First-principles data

hexagonal KAg₃ZnS₃ in #188 was studied in r2SCAN+rVV10, where its ρ equals 4.80 g/cm³, its energy relative to competing phases equals 88 meV per atom and its cohesion energy equals 3.19 eV atom⁻¹.